First-principles data

Within DFT (PBE), Ti (space group P6/mmm, no. 191) (sheared by +1.5% between the [112̄0] and [0001] axes) is found to have an electronic DOS in a window of about ±0.2 eV centered on the Fermi energy of 0.972 states/eV per atom, a mean magnitude of the group velocity on the Fermi surface of 2.148 10⁵ m/s, a strain-induced change in total energy of 0.662 meV per atom and a shear stress of 0.815 GPa. ScGe (space group Cmcm, no. 63) was studied in DFT (PBE), where its electronic DOS in a window of about ±0.2 eV centered on the Fermi energy equals 0.515 states/eV per atom.